First-principles data

When the reaction Al(CH3)3* → Al vacancy + Al(CH3)3(g) at a top Al atom (originally bonded to 3 O and 3 F) on (0001) surface of fluorinated α-Al<sub>2</sub>O<sub>3</sub>, 15.3 F atoms/nm² (1.37 nm² cell) is calculated with ωB97M-V//r2SCAN+rVV10 (remark: not checked against measurements), the desorption energy of the etch product is 0.75 eV. When the reaction Al(NMe2)* + 2 F* → Al vacancy + AlF2(NMe2)(g) at a top Al atom (originally bonded to 5 F) on α-AlF<sub>3</sub>(01-12), five-coordinated site (1.92 nm² cell) is calculated with ωB97M-V//r2SCAN+rVV10 (remark: not checked against measurements; a state may be metastable), the desorption energy of the etch product is 5.20 eV. When the reaction ZrCl3* + F* → ZrFCl3(g) at the added Zr atom (originally bonded to 6 F) on β-ZrF<sub>4</sub>(100) with one additional formula unit of ZrF<sub>4</sub> (1.54 nm² cell) is calculated with HSE06-D3(BJ)//r2SCAN+rVV10 (remark: not checked against measurements), the desorption energy of the etch product is 1.53 eV. When the reaction Hf(CH3COO)3* + F* → Hf vacancy + HfF(CH3COO)3(g) at a top Hf atom (originally bonded to already come out onto the surface, 6.3 Å from its site, and has 6 F) on fluorinated m-HfO<sub>2</sub>(-111) with 18.3 F/nm² (in a rebuilt form of the surface, 1.31 nm² cell) is calculated with RPBE//r2SCAN+rVV10 (remark: not checked against measurements; includes a rearrangement of the surface; the surface has many rebuilt forms, and lower ones may exist; the surface is metastable, as it has a lower form), the desorption energy of the etch product is 0.04 eV. We ran r2SCAN+rVV10 on the reaction Mg(Me2amd)2* + 2 H* (on O) → Mg vacancy holding 2 H + Mg(Me2amd)2(g) (Me2amd = N,N'-dimethylacetamidinate) at a top Mg atom (originally bonded to 5 O) on bare MgO(100) (1.41 nm² cell) (remark: not checked against measurements; a state may be metastable) and found that its desorption energy of the etch product is 2.85 eV. When the reaction Ga(hfac)* + 2 F* → Ga vacancy + GaF2(hfac)(g) at a top Ga atom (originally bonded to 6 F) on sixfold-coordinated site on GaF<sub>3</sub>(01-12) (2.01 nm² cell) is calculated with RPBE//r2SCAN+rVV10 (remark: not checked against measurements), the desorption energy of the etch product is 0.85 eV. We ran rev-vdW-DF2//r2SCAN+rVV10 on the reaction Hf(HCOO)3* + F* → Hf vacancy + HfF(HCOO)3(g) at a top Hf atom (originally bonded to 6 F) on amorphous HfF4 (1.39 nm² cell) (remark: not checked against measurements; one site of one small amorphous model) and found that its desorption energy of the etch product is 3.14 eV.